transition-state theory on r2SCAN-D4//PBE0-D3(BJ) predicts that the gas-phase reaction Ru(EtCp)(dmpd) + NH3 → Ru(dmpd)(NH2) + EtCpH (dmpd: 2,4-dimethylpentadienyl) (remark: not checked against measurements; the saddle lies below the separated products; the barrier from the reactants' complex may be much higher) has a log10 of the rate per molecule in s⁻¹ under 100 Pa of the co-reactant (200 °C) of -15.2, a log10 of the rate per molecule in s⁻¹ under 100 Pa of the co-reactant (300 °C) of -11.6 and a log10 of the rate per molecule in s⁻¹ under 100 Pa of the co-reactant (400 °C) of -9.6.
transition-state theory on ωB97M(2)//PBE0-D3(BJ) predicts that the gas-phase reaction Hf(MeCp)2Me(OMe) + NH3 → Hf(MeCp)2(NH2)(OMe) + CH4 (remark: not checked against measurements; the barrier from the reactants' complex may be much higher) has a log10 of the rate per molecule in s⁻¹ under 100 Pa of the co-reactant (200 °C) of -9.8, a log10 of the rate per molecule in s⁻¹ under 100 Pa of the co-reactant (300 °C) of -7.7 and a log10 of the rate per molecule in s⁻¹ under 100 Pa of the co-reactant (400 °C) of -6.2.
transition-state theory on CCSD(T)//PBE0-D3(BJ) predicts that the gas-phase reaction IrCp(chd) + H2 → IrH(chd) + CpH (chd: 1,3-cyclohexadiene) (remark: not checked against measurements; the saddle lies below the separated products; oxidative addition wasn't searched) has a log10 of the rate per molecule in s⁻¹ under 100 Pa of the co-reactant (200 °C) of -16.7, a log10 of the rate per molecule in s⁻¹ under 100 Pa of the co-reactant (300 °C) of -12.0 and a log10 of the rate per molecule in s⁻¹ under 100 Pa of the co-reactant (400 °C) of -8.7.
transition-state theory on CCSD(T)//PBE0-D3(BJ) gives the gas-phase reaction TaCl5 + H2O → TaCl4(OH) + HCl (remark: not checked against measurements; the barrier from the reactants' complex may be much higher) a log10 of the rate per molecule in s⁻¹ under 100 Pa of the co-reactant (200 °C) of 1.9, a log10 of the rate per molecule in s⁻¹ under 100 Pa of the co-reactant (300 °C) of 2.1 and a log10 of the rate per molecule in s⁻¹ under 100 Pa of the co-reactant (400 °C) of 2.3.
transition-state theory on CCSD(T)//PBE0-D3(BJ) gives the gas-phase reaction GaMe2(OiPr) + NH3 → GaMe2(NH2) + iPrOH (remark: not checked against measurements; the saddle lies below the separated products; the reactants first form a complex; the barrier from the reactants' complex may be much higher) a log10 of the rate per molecule in s⁻¹ under 100 Pa of the co-reactant (200 °C) of 3.4, a log10 of the rate per molecule in s⁻¹ under 100 Pa of the co-reactant (300 °C) of 3.1 and a log10 of the rate per molecule in s⁻¹ under 100 Pa of the co-reactant (400 °C) of 3.0.
transition-state theory on CCSD(T)//PBE0-D3(BJ) gives the gas-phase reaction AsH3 + H2O → AsH2(OH) + H2 (remark: not checked against measurements; the barrier from the reactants' complex may be much higher) a log10 of the rate per molecule in s⁻¹ under 100 Pa of the co-reactant (200 °C) of -25.6, a log10 of the rate per molecule in s⁻¹ under 100 Pa of the co-reactant (300 °C) of -20.5 and a log10 of the rate per molecule in s⁻¹ under 100 Pa of the co-reactant (400 °C) of -16.9.
transition-state theory on ωB97M-V//PBE0-D3(BJ) gives the gas-phase reaction Ti(OMe)4 + H2 → TiH(OMe)3 + MeOH (remark: not checked against measurements) a log10 of the rate per molecule in s⁻¹ under 100 Pa of the co-reactant (200 °C) of -11.9, a log10 of the rate per molecule in s⁻¹ under 100 Pa of the co-reactant (300 °C) of -9.1 and a log10 of the rate per molecule in s⁻¹ under 100 Pa of the co-reactant (400 °C) of -7.2.
transition-state theory on PBE0-D3(BJ) predicts that the gas-phase reaction Ti(OMe)4 + SiH4 → TiH(OMe)3 + SiH3(OMe) (remark: not checked against measurements; the saddle lies below the separated products; a lower saddle may have been missed) has a log10 of the rate per molecule in s⁻¹ under 100 Pa of the co-reactant (200 °C) of -3.5, a log10 of the rate per molecule in s⁻¹ under 100 Pa of the co-reactant (300 °C) of -2.5 and a log10 of the rate per molecule in s⁻¹ under 100 Pa of the co-reactant (400 °C) of -1.8.
transition-state theory on PBE0-D3(BJ) gives the gas-phase reaction Nb(NMe2)5 + H2 → NbH(NMe2)4 + HNMe2 (remark: not checked against measurements) a log10 of the rate per molecule in s⁻¹ under 100 Pa of the co-reactant (200 °C) of -5.2, a log10 of the rate per molecule in s⁻¹ under 100 Pa of the co-reactant (300 °C) of -3.7 and a log10 of the rate per molecule in s⁻¹ under 100 Pa of the co-reactant (400 °C) of -2.6.
transition-state theory on ωB97M(2)//PBE0-D3(BJ) gives the gas-phase reaction CaCp2 + H2O → CaCp(OH) + CpH (remark: not checked against measurements; the saddle lies below the separated products; the barrier from the reactants' complex may be much higher) a log10 of the rate per molecule in s⁻¹ under 100 Pa of the co-reactant (200 °C) of 0.3, a log10 of the rate per molecule in s⁻¹ under 100 Pa of the co-reactant (300 °C) of 0.8 and a log10 of the rate per molecule in s⁻¹ under 100 Pa of the co-reactant (400 °C) of 1.2.
transition-state theory on ωB97M-V//PBE0-D3(BJ) predicts that the gas-phase reaction HfCp2Me2 + NH3 → HfCpMe2(NH2) + CpH (remark: not checked against measurements; the barrier from the reactants' complex may be much higher) has a log10 of the rate per molecule in s⁻¹ under 100 Pa of the co-reactant (200 °C) of -13.3, a log10 of the rate per molecule in s⁻¹ under 100 Pa of the co-reactant (300 °C) of -10.5 and a log10 of the rate per molecule in s⁻¹ under 100 Pa of the co-reactant (400 °C) of -8.5.
transition-state theory on ωB97M-V predicts that the gas-phase reaction SnCl2 + H2O → SnCl(OH) + HCl (remark: not checked against measurements; the saddle lies below the separated products; the barrier from the reactants' complex may be much higher) has a log10 of the rate per molecule in s⁻¹ under 100 Pa of the co-reactant (200 °C) of -0.1, a log10 of the rate per molecule in s⁻¹ under 100 Pa of the co-reactant (300 °C) of 0.4 and a log10 of the rate per molecule in s⁻¹ under 100 Pa of the co-reactant (400 °C) of 0.8.
transition-state theory on r2SCAN-D4//PBE0-D3(BJ) gives the gas-phase reaction P(NMe2)3 + HF → PF(NMe2)2 + HNMe2 (remark: not checked against measurements; the barrier from the reactants' complex may be much higher) a log10 of the rate per molecule in s⁻¹ under 100 Pa of the co-reactant (200 °C) of -2.5, a log10 of the rate per molecule in s⁻¹ under 100 Pa of the co-reactant (300 °C) of -1.6 and a log10 of the rate per molecule in s⁻¹ under 100 Pa of the co-reactant (400 °C) of -1.0.
transition-state theory on r2SCAN-D4//PBE0-D3(BJ) predicts that the gas-phase reaction RuI3 + NH3 → RuI2(NH2) + HI (remark: not checked against measurements; the saddle lies below the separated products; the products need a change of spin; the barrier from the reactants' complex may be much higher) has a log10 of the rate per molecule in s⁻¹ under 100 Pa of the co-reactant (200 °C) of -5.8, a log10 of the rate per molecule in s⁻¹ under 100 Pa of the co-reactant (300 °C) of -4.2 and a log10 of the rate per molecule in s⁻¹ under 100 Pa of the co-reactant (400 °C) of -3.1.
transition-state theory on ωB97M(2)//PBE0-D3(BJ) predicts that the gas-phase reaction SiMe3(NC4H8) + NH3 → SiMe2(NH2)(NC4H8) + CH4 (NC4H8: pyrrolidino) (remark: not checked against measurements; the barrier from the reactants' complex may be much higher) has a log10 of the rate per molecule in s⁻¹ under 100 Pa of the co-reactant (200 °C) of -21.7, a log10 of the rate per molecule in s⁻¹ under 100 Pa of the co-reactant (300 °C) of -17.6 and a log10 of the rate per molecule in s⁻¹ under 100 Pa of the co-reactant (400 °C) of -14.6.
transition-state theory on CCSD(T)//PBE0-D3(BJ) predicts that the gas-phase reaction GaH3 + NH3 → GaH2(NH2) + H2 (remark: not checked against measurements; the barrier from the reactants' complex may be much higher) has a log10 of the rate per molecule in s⁻¹ under 100 Pa of the co-reactant (200 °C) of -4.0, a log10 of the rate per molecule in s⁻¹ under 100 Pa of the co-reactant (300 °C) of -2.7 and a log10 of the rate per molecule in s⁻¹ under 100 Pa of the co-reactant (400 °C) of -1.8.